DFT results

Task: estimate the PBE+D3(BJ) result for GaSiGe2 (P2) (remark: doubtful).
Answer: density of states within about 0.4 eV of the Fermi level 0.334 states/eV per atom